slab model of the orthorhombic Pca21 Hf0.5Zr0.5O2 (011) surface (free-standing, 12 cation layers), polar axis c, Hf and Zr in alternate planes, with 1 × (OH⁻ added on the positive face and H⁺ added on the negative face) per 37 Å² cell by one-shot HSE06 on r2SCAN+rVV10 orbitals and geometries (remark: not checked against measurements; the bare film is only metastable) -> E(products) − E(reactants) per pair of charges put on the faces when the bare slab takes up H2O -3.585 eV
the reaction SiBrI3* → SiI3* + Br* on Si-terminated C49-TiSi2(021) (axes a < c < b) by harmonic transition-state theory on r2SCAN+rVV10//rev-vdW-DF2 (remark: the same calculation in rev-vdW-DF2 missed its lab check on barriers; the surface itself rearranges; an adsorbate has partly split; a lower path, on which other bonds change too, may exist; further bonds break past the saddle) -> log10 of the backward rate constant in site⁻¹ s⁻¹ at 300 °C and unit coverages -7.7
dimerized Ge(100)-(2×1), θ(H) = 1 ML, one H on every dimer atom, reaction Ge-H* + WF6 → Ge-F* + WHF5 (ligand's swap with surface hydrogen), 1.28 nm² cell by RPBE//r2SCAN+rVV10 (remark: not checked against measurements; a higher saddle may lie on the way) -> energy barrier measured from the adsorbed state 1.26 eV, transition state energy with respect to the isolated reactants 1.46 eV, reverse barrier from the adsorbed products 0.12 eV, max(Ej − Ei) over all states i and later states j of the reaction path, including the desorbed state 1.46 eV
a-Si3N4 surface at coverages of 4.3 nm⁻² for NH2 and 4.3 nm⁻² for NH, etch step (*N)2(*NH)SiF + HCl(g) → (*N)(*NH)SiClF + *NH (HCl breaking the Si-N back bond (to *N)), at the Si that starts bonded to F at 1.61, N at 1.70, N at 1.78 and N at 1.82 Å, whose 1.78 Å bond breaks, 1.16 nm² cell by r2SCAN+rVV10 (remark: one patch of a glass that a learned potential made; one site of one small amorphous model; the surface is metastable, as it has a lower form) -> calculated pre-reaction bandgap of the thin slab with surface states 3.86 eV
bare Cu2O(111), C atom (bonded to H and 2 C; one of 3 alike) of intact adsorbed pyridine, coverage 0.81 per nm² by r2SCAN on r2SCAN+rVV10 geometries (remark: another termination may be more stable; the surface is metastable, as it has a lower form; includes a rearrangement of the slab) -> atoms-in-molecules (AIM) charge on C in the ground state 0.13 e, spread of the C 1s initial-state shifts across like atoms (highest minus lowest) 0.29 eV
O_i in a-In2O3, at a site where it rests at charge 0 as a peroxide ion, with O bonded to In at 2.17 Å, In at 2.46 Å, In at 2.46 Å, and O bonded to In at 2.12 Å, In at 2.22 Å, Fermi level at the conduction band minimum, against ½O2 by HISS (remark: a learned potential made the glass; not checked against measurements, and a related check on crystals missed; a single hole may be bound too weakly; one site in one model; may include the glass's own relaxation) -> defect formation energy E^f[X^q] for q = -1 -0.10 eV
amorphous phase of In-Ga-Zn-O with 3:1:2 cation stoichiometry, O atom (neighbours Ga at 1.87 Å (which has 4 O), In at 2.10 Å (5 O), In at 2.21 Å (6 O); 2.52 Å from the defect) at an O vacancy with one H 2.8 Å away (charge -1; as H on metal; the missing O was bonded to 2 In, 1 Ga and 1 Zn; the metals nearest to the vacant site are In at 1.5 Å, In at 2.1 Å, Zn at 2.2 Å, Ga at 2.2 Å and Ga at 3.4 Å) by HSE06 ΔSCF on r2SCAN geometries (remark: not checked against measurements; a learned potential made the glass; metals trap two of the electrons, and in HSE06 such forms are almost never as stable as charge +1; without the cell's charged background, about 0.2 eV higher per unit of positive charge) -> EB(O 1s) − ⟨EB(O 1s, defect-free film)⟩ 0.52 eV
amorphous SiO2 with 4.1 OH per nm², band of the Si-O stretch of O bonded to Hf and Si (mixed with the symmetric Hf-O stretch of O bonded to Hf and Si; the highest in wavenumber of 3 such; one mode per cell) at the reacting site after the step O-H* + (O)2HfCl2* → (O)3HfCl* + HCl (earlier: HfCl4 binds at O-H and loses Cl as HCl, then the grafted group loses Cl as HCl to another O-H), 1.5 nm² cell by r2SCAN+rVV10 (remark: such values missed their lab check in r2SCAN+rVV10; one small patch, and a learned potential made the glass; the product may have lower forms) -> harmonic wavenumber 1096 cm⁻¹, harmonic wavenumber ν̃ of the deuterated analogue (D instead of H) 1096 cm⁻¹
Si dangling-bond defect of the Si_2O≡Si type near the interface of HfSiO4 on Si(001), 0.6 Å into the Si from interface 2, the lower (001) face of Si against HfSiO4, total charge 0, reaction: Si• + HCl → Si-Cl + H by r2SCAN+rVV10 (remark: one path at one site in one model; the released atom ends up bonded, not free; an end point may not be fully relaxed; the path dips below its end; not checked against measurements) -> final-state energy, EFS, with the bare neutral dangling bond and HCl in the gas phase as the energy zero 0.02 eV
Nb4N3 in I4/mmm, Ir on Nb's site, the lowest of the inequivalent sites by PBEsol on r2SCAN geometries (remark: not checked against measurements) -> defect formation energy of dissolved Ir, chemical potentials fixed by bulk Ir and bulk Nb 3.18 eV
MoCl5 adsorbed on the N(CH3)2-precovered Si-terminated Mo3Si(110) surface (3.0 N(CH3)2/nm²), 1.35 nm² cell by r2SCAN+rVV10//rev-vdW-DF2 (remark: the same calculation in rev-vdW-DF2 missed its lab check on clean surfaces; the layer rearranges into a higher form than its reference, and a lower one may exist; it may split as it lands) -> coverage-induced change in adsorption energy from the clean surface (positive if weaker) 0.45 eV
gas-phase proton-transfer reaction WOF4 + CH3SH → WO(CH3S)F3 + HF by ωB97M-V//ωB97X-D3(BJ) -> Eckart tunnelling factor κ at 100 °C for the highest TS 1, Eckart tunnelling factor κ at 200 °C for the highest TS 1, Eckart tunnelling factor κ at 300 °C for the highest TS 1, Eckart tunnelling factor κ at 400 °C for the highest TS 1
Zn substituting for Al at the Σ5 (310)[001] symmetric tilt grain boundary in RhAl with the CsCl structure, substituting for Al 1.9 Å from the boundary plane, one solute atom per 0.84 nm² by r2SCAN (remark: not checked against measurements) -> solute segregation energy, referenced to a substitutional site in bulk RhAl (negative values favour segregation) 0.22 eV
P-4m2 phase of GaAlAs2 in which beryllium substitutes for 12.5% of the aluminum atoms (1.4×10²¹ dopants per cm³), ordered alloy, periodic array of neutral dopants, at the undoped r2SCAN lattice, no spin-orbit coupling by TASK on r2SCAN geometries (remark: not checked against measurements) -> number of mobile holes per impurity atom 1
hafnon (hafnium(IV) silicate), N-for-O substitution complexed with a Si-on-Hf antisite defect (N_{O}–Si_{Hf}), charge 0, spin 1/2, about Cs symmetry, nucleus: Si with 3 O at 1.63 to 1.64 Å and 1 N at 1.78 Å, 1.78 Å from the atom with the most spin by HSE06 (remark: the isotropic part lacks core polarization) -> isotropic part of the ²⁹Si hyperfine tensor 33.4 MHz, anisotropic ²⁹Si hyperfine constant b (A∥ = a + 2b) 1.20 MHz
MgO in Fm-3m, Li on Mg's site next to a vacancy of O, charge 0, spin 1/2, about C4v symmetry, nucleus: O with 6 Mg at 2.09 to 2.13 Å, 2.09 Å from the atom with the most spin, mean of 4 alike by HSE06 -> ¹⁷O Fermi contact term -18.3 MHz, A_dip(¹⁷O) (A∥ = A_iso + 2A_dip) -3.32 MHz, ¹⁷O CQ -0.51 MHz, asymmetry of the EFG tensor 0.81, spin density integrated over the atom's Voronoi cell 0.022 electrons, site-projected net spin of s character (PAW sphere) 0.002 electrons